[DFT (PBEsol)] Fe2IrCo2NiGa2 (P-4m2), neutral Ir vacancy, 32-atom cell: DOS within ~0.4 eV of EF = 0.718 states/eV per atom, spin polarisation of the electronic states near the Fermi level = -36.36 %, cell spin magnetic moment = 32.64 Bohr magnetons, largest local spin magnetic moment μ_spin = 2.773 Bohr magnetons
[HSE06 hybrid DFT] Fe₄GaAl₅(110) surface (P4/mmm, tetragonal), t_film = 6.2 Å: total magnetic moment per atom = 0.93 μB per atom
[optB86b-vdW] GaPO2S2 (P1), Sb substituting for S (site 1 of 2), 1 in 12 (remark: doubtful): calculated maximum gap around the Fermi energy = 1.217 eV
[HSEsol] InMnF₃(100) surface (Ama2, orthorhombic), t_film = 4.1 Å (remark: not the ground state; doubtful: it includes the strain energy of another functional's geometry): specific surface energy = 0.19 J m⁻²
[HSE06 hybrid DFT] Sn₃Ge₉Si₂ (P1, triclinic): calculated maximum gap around the Fermi energy = 0.521 eV, calculated HOMO-LUMO energy gap ΔEHL = 0.521 eV
[r2SCAN meta-GGA] zinc-blende GaSb (F-43m), Ir substituting for Ga, 1 in 16: a-axis length = 6.124 angstrom, mean dopant-site bond length (CN = 4) = 2.544 angstrom, change in average atomic volume = -0.378 %
[MACE-MPA-0 (machine-learned potential)] Sc₄In₄Te₇Se (R3m, rhombohedral): cell volume per atom = 30.6 Å3/atom
[r2SCAN+rVV10] Pd₃Bi₂MnO₈ (P-1, triclinic), substitutional Cd impurity at the Bi site (Cd(Bi)), 1 of 4 replaced: DOS within ~0.4 eV of EF = 0.081 states/eV per atom, spin polarisation of the electronic states near the Fermi level = 1.28 %, cell spin magnetic moment = 5.864 Bohr magnetons, largest local spin magnetic moment μ_spin = 2.660 Bohr magnetons
[r2SCAN meta-GGA] In₄BiTe₂ (I4₁/amd, tetragonal), substitutional S impurity at the Te site (S(Te)), 1 of 8 replaced: c-axis length = 9.612 angstrom, mean dopant-site bond length (CN = 6) = 2.899 angstrom, change in average atomic volume = -1.127 %
[DFT (PBEsol)] GaAl₃N₃As(11-20) surface (P3m1, trigonal), t_film = 4.9 Å: ionisation energy = 4.80 eV
[SevenNet-l3i5 (machine-learned potential)] Rh₅Co₈Ni₃ (P3m1, trigonal): elastic constant C44 = 59.44 GPa, νH = 0.357
[SevenNet-l3i5 (machine-learned potential)] GaAl₄N₅ (Cm, monoclinic), neutral N monovacancy (V(N)) (site 5 of 5), relative to the pure elements, supercell of 50 atoms: E_form = 5.97 eV